Calculated properties

When a sheet of Ge1 P3 Si2 is calculated with DFT-LDA (remark: doubtful: it includes the strain energy of another functional's geometry), the mixing enthalpy ΔH_mix with respect to GeP and SiP in the same 2D structure is 2.670 meV per atom.